First-principles data

* Pb5Cd2Se2Te5 (R3m): DFT (r2SCAN) mean electron mass 0.16 m_e
* CdHg3MgSe5 (C222): DFT (r2SCAN) mean electron mass 0.04 m_e
* C8H10N2 (P21/c): HISS mean electron mass 1.43 m_e
* okayamalite (Ca2B2SiO7): DFT (PBEsol) mean electron mass 0.56 m_e
* C5H10N2O5 (C2/c), under 0.5 GPa pressure: rVV10 mean electron mass 8.08 m_e
* AlSiSbN4 (R3): DFT (r2SCAN) mean electron mass 0.39 m_e
* AgCd2AlS4 (Aem2): DFT (r2SCAN) mean electron mass 0.20 m_e
* C6H9N3S2 (P21), (001) plane strained biaxially by +2.4%: r2SCAN+D3(BJ) mean electron mass 2.91 m_e
* BaSrS2O8 (P-3m1): DFT (r2SCAN) mean electron mass 0.68 m_e
* Cu2InAlO4 (P2/m), under 1.5 GPa pressure: DFT (PBEsol) mean electron mass 0.57 m_e
* C6H8O4 (P-1): HSE06+D3 (remark: doubtful) mean electron mass 4.70 m_e
* C18H4Br4N4S4 (P-1), under 2 GPa pressure: HSE06+D3 (remark: doubtful) mean electron mass 1.03 m_e
* PbH3F2NOS (P-1), under 0.5 GPa pressure: r2SCAN+rVV10+SOC mean electron mass 0.75 m_e
* C6H6IP (P21/m): rVV10 mean electron mass 1.21 m_e
* Y2S2Te (P-3m1): WC mean electron mass 0.60 m_e
* Ge2Sn2Se3Te (Amm2): r2SCAN+rVV10 mean electron mass 0.23 m_e